First-principles data

HSE06 ΔSCF on r2SCAN+rVV10 geometries run on bare amorphous HfO2 substrate, Cl atom (in Cl3Hf; bonded to Hf; Cl-Hf 2.34 Å) of reacted HfCl4 (split into Cl3Hf (on Hf and O) and Cl (on Hf)), coverage 0.84 per nm² (remark: its lab check passed, but had no case like this; one small patch, and a learned potential made the glass; other products may be lower) finished: Cl 2p3/2 BE (vs. E_vac of the adsorbate-free surface, one-point calibration to experiment) = 204.05 eV
HSE06 ΔSCF on r2SCAN+rVV10 geometries run on H-terminated Si0.5Ge0.5(100)-(2×1) (one H per dimer atom), Cl atom (in Cl3Ti; bonded to Ti; one of 3 alike) of the adsorbed product of the step Si-H* + TiCl4 → Si-TiCl3* + HCl, coverage 0.82 per nm² (remark: its lab check passed, but had no case like this; one random arrangement of the alloy; the product may have lower forms; less sure, as electrons probably drifted into a level that the hole pulls down) finished: Cl 2p3/2 BE (vs. E_vac of the adsorbate-free surface, one-point calibration to experiment) = 203.90 eV
r2SCAN ΔSCF on r2SCAN+rVV10 geometries run on TaN(100) (cubic, clean, distorted), Cl atom (bonded to Mo, and to Ta of the surface; Cl-Mo 2.56 Å, Cl-surface Ta 2.46 Å; one of 2 alike) of intact adsorbed MoOCl4, coverage 0.65 per nm² (remark: its lab check passed, but had no case like this; the thin slab distorts; the surface is metastable, as it has a lower form; partly dissociated, with a bond stretched by over 18%; the slab is probably too thin, so it may be 0.4 eV off; at best metastable, as a reacted form is lower) finished: Cl 2p3/2 binding energy (referenced to the Fermi level, calibrated to one measured line) = 198.90 eV
r2SCAN ΔSCF on r2SCAN+rVV10 geometries run on bare W(110) surface, Cl atom (bonded to Al, and to W of the surface; one of 2 alike) of intact adsorbed AlCl3, coverage 0.88 per nm² (remark: its lab check passed, but had no case like this; at best metastable, as a reacted form is lower) finished: Cl 2p3/2 binding energy (referenced to the Fermi level, calibrated to one measured line) = 198.98 eV